| compound | case | method | remark | 0 K thermochemical threshold energy [eV] |
|---|---|---|---|---|
| gas-phase ion-pair formation e⁻ + Rh(acac)2 → Rh(acac)⁺ + acac⁻ + e⁻ | acac: acetylacetonato | PBE0-D3(BJ)//ωB97X-D3(BJ) | not checked against measurements | 8.17 |